Computed values

With r2SCAN+rVV10, we obtain for the Pm-3m LaSn3(100)/I-42m Zr3GeO8(001) interface a shortest distance across of 2.44 Å and an interface dipole of -0.85 eV.